SiO2 on the polar planes of SiC (4H polytype), Si atom (bonded to 1 N at 1.67 Å and 3 C at 1.89 to 1.90 Å; bonded to the added N; 5.7 Å into the 4H-SiC from the interface at the Si face (0001) of 4H-SiC) at a C vacancy with 3 N in place of 3 Si beside it (charge -3; 3.8 Å into the 4H-SiC from the interface at the Si face (0001) of 4H-SiC) in a stack by HSE06 ΔSCF (remark: atoms' shifts narrowly missed their lab check; one small model of the interface; includes a wider rearrangement of the stack; atoms move off their sites; the frozen core made Si's shifts 12% too large in test molecules) => Si 2p BE shift (reference: mean peak position inside defect-free 4H-SiC) -0.85 eV
gaseous ReO2Br, name: bromodioxorhenium by ωB97X-D3(BJ) => net Hirshfeld charge on the Re atom 0.55 e, Hirshfeld (stockholder) charge of each O atom -0.26 e, net Hirshfeld charge on the Br atom -0.03 e
CH3O/Mo(321), periodic surface cell of 1.11 square nanometres by rev-vdW-DF2 (remark: the surface itself rearranges; at best metastable in rev-vdW-DF2; a forced packing, past saturation) => E_f/adsorbate (mean) at 14.4 per nm², gas references CH4, H2O and H2 0.67 eV
amorphous HfO2 surface with an OH density of 6.7 nm⁻², reaction OH* + BuCCH → C6H9* + H2O (BuCCH = 1-hexyne), cell footprint 1.19 nm², gas pressure set to 10 Pa by transition-state theory on ωB97M-V//r2SCAN+rVV10 (remark: r2SCAN+rVV10 missed its lab check on sticking probabilities; one patch of a glass that a learned potential made) => Arrhenius Ea of the reaction from the adsorbed state at 250 °C 1.05 eV, lg(k/s⁻¹) for the reaction starting from the adsorbed state, 250 °C 2.2, log10 of the backward rate constant (s⁻¹) at 250 °C 9.1, log10 of the reactive sticking coefficient at 250 °C -6.4